Computed values

## Br4 Mg1 V1 (P2/m)
r²SCAN+U+rVV10 results
electron effective mass along b: 2.1 m_e
electron effective mass at 14° from the c axis: 18 m_e
CB effective mass m_e* at 14° from the a* direction: 27 m_e